DFT results

## tetragonal V2NbCo3 [P4/mmm]
HSE06 results
remark: doubtful: it relaxed to a cell whose proportions differ from the given one's by over 8%
density of electronic states g(E) within roughly 0.2 eV on either side of the Fermi level: 0.277 states/eV per atom
spin polarization near EF: 46.19 %
G_VRH: 100.8 GPa
Hill-averaged Young's modulus: 254.2 GPa
stiffness matrix element C11: 283.8 GPa
stiffness matrix element C12: 125.6 GPa

## tetragonal V2Ru3 [I4/mmm]
r2SCAN results
density of electronic states g(E) within roughly 0.2 eV on either side of the Fermi level: 0.776 states/eV per atom

## tetragonal Sr2Ir4InGe3 [P-4m2], at the lattice parameters of Ca2Ir4InGe3
HSEsol results
density of electronic states g(E) within roughly 0.2 eV on either side of the Fermi level: 0.342 states/eV per atom

## hexagonal Pt2Te [P6_3/mmc]
HSE06 results
density of electronic states g(E) within roughly 0.2 eV on either side of the Fermi level: 0.402 states/eV per atom

## orthorhombic Hf2Zn3Al3 [Pmmm]
MS0 results
density of electronic states g(E) within roughly 0.2 eV on either side of the Fermi level: 0.265 states/eV per atom

## monoclinic ordered SrHgIn0.5Ga2.5 [C2]
r2SCAN+SOC results
density of electronic states g(E) within roughly 0.2 eV on either side of the Fermi level: 0.282 states/eV per atom

## tetragonal ordered In0.6Ga0.4P [P4/mmm]
r2SCAN results
remark: doubtful
density of electronic states g(E) within roughly 0.2 eV on either side of the Fermi level: 0.321 states/eV per atom

## tetragonal Rh5GaAs [P4/mmm], at the lattice parameters of Pt5GaAs
AM05+SOC results
density of electronic states g(E) within roughly 0.2 eV on either side of the Fermi level: 1.253 states/eV per atom

## trigonal Fe3Co2Ni [P-3m1]
revTPSS results
density of electronic states g(E) within roughly 0.2 eV on either side of the Fermi level: 1.212 states/eV per atom
spin polarization near EF: -75.47 %
maximum local spin moment: 2.817 Bohr magnetons

## tetragonal PdAgGa2 [P4/mmm], at the lattice parameters of PdCuGa2
r2SCAN+SOC results
density of electronic states g(E) within roughly 0.2 eV on either side of the Fermi level: 0.239 states/eV per atom
Fermi-surface average of vF: 10.33 10⁵ m/s

## rhombohedral NbSn2Se3S3 [R3]
LDA results
density of electronic states g(E) within roughly 0.2 eV on either side of the Fermi level: 0.238 states/eV per atom

## rhombohedral tungsten diboride (WB2) [R-3m]
WC results
density of electronic states g(E) within roughly 0.2 eV on either side of the Fermi level: 0.134 states/eV per atom

## tetragonal CaMgNiGa2 [P4/mmm], at 6 GPa
HSE06 results
density of electronic states g(E) within roughly 0.2 eV on either side of the Fermi level: 0.333 states/eV per atom

## orthorhombic Co2InAg3Al4 [Amm2]
PBEsol results
density of electronic states g(E) within roughly 0.2 eV on either side of the Fermi level: 0.372 states/eV per atom
spin polarization near EF: -9.24 %
maximum local spin moment: 0.433 Bohr magnetons

## In3Cu2Co2Sb3 [P3m1]
LDA results
density of electronic states g(E) within roughly 0.2 eV on either side of the Fermi level: 0.509 states/eV per atom

## Co2ScO6 [P-31m], on the lattice of Co2BiO6
r2SCAN-L results
density of electronic states g(E) within roughly 0.2 eV on either side of the Fermi level: 0.615 states/eV per atom
spin polarization near EF: -99.73 %
maximum local spin moment: 0.741 Bohr magnetons